First-principles data

Crystal & Space group & Method & Mass per unit volume [g/cm³] & Energy relative to competing phases [meV atom⁻¹] & Cohesive energy E$_c$ [eV/atom] & observed \\
\hline
CsClO$_4$ & Pnma & r²SCAN & 3.32 & 16 & 2.98 & density = 3.317 g/cm³ (277 K) \\